Simulation summary

Task: estimate the VASP (PBEsol with hybrid band edges) result for Si:B ([B] = 10^19.45 cm⁻³) grown at 1200 °C.
Answer: decimal logarithm of the hole number density per cubic centimetre 19.45, common logarithm of the compensating charge per cubic centimetre 13.13 and dopant supersaturation -0.256 eV

Q: What does r2SCAN+rVV10 give for the Bi1 Ca1 Pt1(111) surface (F-43m, no. 216)?
A: The E_surf is 0.92 J/m².

Q: What does DFT-PBE give for the (101) surface of MoPt (Pmma)?
A: The E_vac − E_F is 4.37 eV.

Task: estimate the r2SCAN+rVV10 result for Ru3 Sb2 Zr2 (R3m, no. 160).
Answer: mass per unit volume 9.48 g cm⁻³ and atomization energy per atom 6.05 eV atom⁻¹

Q: What does our DFT code (PBE) give for NiAl containing 6% platinum in place of nickel?
A: The glide-plane antiphase boundary energy γ_APB is 644 mJ/m², the γ_APB (cross-slip plane) is 706 mJ/m² and the relative change in unit-cell parameter caused by the solute is 0.972 %.

Q: What does VASP (r2SCAN) give for Cd-doped InP (9×10¹⁴ cm⁻³) under +0.53% strain (remark: the next with an even envelope)?
A: The level spacing ΔE (ground to next level) is 24.9 meV.

Task: estimate the DFT-PBE result for CeN (Fm-3m).
Answer: net magnetization 0.16 μB per atom

Q: What does DFT (r2SCAN) give for interstitial H in HfV2Ga4 (I4/mmm)?
A: The binding energy E_b of one inserted H atom is -0.54 eV, the partial atomic volume of a single added H atom is 2.6 Å^3 and the difference in total cell magnetic moment (with minus without one interstitial H atom) is 0.00 Bohr magnetons.